Compound & Symmetry & System & Functional & Result \\
\hline
tetragonal MgLaAlO₄ & I4mm, no. 107 & - & DFT-PBEsol & hole conductivity effective mass (directional harmonic mean) 1.998 m_0 \\
orthorhombic Zn₅SSe₃Te & Imm2, no. 44 & +3% biaxial strain in the (001) plane & DFT (LDA) & hole conductivity effective mass (directional harmonic mean) 0.237 m_0; E_strain 8.641 meV atom⁻¹; mean in-plane stress (negative in compression) 1.987 GPa \\
monoclinic Sn₂PtS₅Se & Cm, no. 8 & +3% biaxial strain in the (100) plane & DFT-PBE & hole conductivity effective mass (directional harmonic mean) 0.492 m_0 \\
In₂Sb₂S₃Te₂Se & - & ultrathin sheet & GLLB-SC & hole conductivity effective mass (directional harmonic mean) 0.571 m_0 \\